Mg2TiGeO6 (space group R3)
functional: DFT (PBEsol)
energy of formation: -2.6 eV per atom

Ba1 O6 Pb1 Ti2 (space group No. 99), on the lattice of SrPbTi2O6
functional: DFT (PBEsol)
mean distance to the nearest neighbour: 2.052 Å
mean distance from the Ba site to its 12 nearest neighbours: 2.781 Å

Al1 Bi1 O6 Sc2 (space group No. 146)
functional: r2SCANh
theoretical band gap: 3.6 eV

NbSiC2 (space group P3m1)
functional: WC
density of states within about 0.4 eV of the Fermi level: 0.367 states/eV per atom

Sn2Ge5Si5 (space group Pm)
functional: DFT (PBEsol)
lattice constant a: 6.991 Å
lattice constant b: 4.051 Å
lattice constant c: 9.910 Å
density: 4.383 g/cm³
mean distance to the nearest neighbour: 2.425 Å
β of the conventional cell: 90.09 °

epsilon-Ag3Sn (space group No. 59), -0.75% biaxial strain in the (001) plane
functional: DFT (PBE)
density of states within about 0.2 eV of the Fermi level: 0.298 states/eV per atom
mean in-plane stress, positive in tension: -0.476 GPa

Te4 Ti3 (space group No. 12), +0.5% biaxial strain in the (001) plane
functional: PET-OMat-S (machine-learned potential)
energy relative to the unstrained cell: 0.362 meV/atom
mean in-plane stress, positive in tension: 0.465 GPa

Ti4ZnSiC2 (space group P-6m2)
functional: PET-OMat-S (machine-learned potential)
lowest optical phonon at the zone centre (negative if imaginary): 90.25 cm⁻¹

zinc-blende InAs (space group F-43m), -0.75% uniaxial strain along [111]
functional: DFT (PBE)
energy relative to the unstrained cell: 0.376 meV/atom
uniaxial stress, positive in tension: -0.565 GPa

alumina (Al2O3) (space group No. 160), -1.2% uniaxial strain along [0001]
functional: DFT (PBEsol)
lattice constant a: 3.019 Å
lattice constant c: 17.08 Å
density: 3.767 g/cm³
mean distance to the nearest neighbour: 1.857 Å
shortest distance from Al to its first shell of neighbours: 1.743 Å
longest distance from Al to its first shell of neighbours: 1.987 Å
experimental value: unstrained Al2O3 (sapphire, R-3c): density 3.98 g/cm³ (293 K)

Ge3Si3N8 (space group P-6), +1.5% biaxial strain in the (0001) plane, other dimensions held
functional: optB88-vdW
remark: doubtful
hole mass (harmonic mean over directions): 3.436 m_e

MgAlB2C2 (space group Pmm2)
functional: DFT-LDA
density of states within about 0.2 eV of the Fermi level: 0.189 states/eV per atom

Al4 Ge1 O8 (space group No. 12)
functional: SevenNet-l3i5+D3(BJ) (machine-learned potential)
shear modulus (Hill average): 95.39 GPa
Young's modulus (Hill average): 241.7 GPa
Poisson's ratio (Hill average): 0.267
longitudinal speed of sound in a polycrystal: 8.732 km/s
transverse speed of sound in a polycrystal: 4.924 km/s
elastic Debye temperature: 756.5 K

I1 S1 (space group No. 41)
functional: rev-vdW-DF2
volume: 32 Å³ per atom

cubic Laves phase CaNi2, at 1.5 GPa
functional: DFT (PBE)
density of states within about 0.2 eV of the Fermi level: 0.924 states/eV per atom

Ge3 La2 Ni4 Zn3 (space group No. 191), +1.2% biaxial strain in the (0001) plane
functional: DFT (PBEsol)
volume: 16 Å³ per atom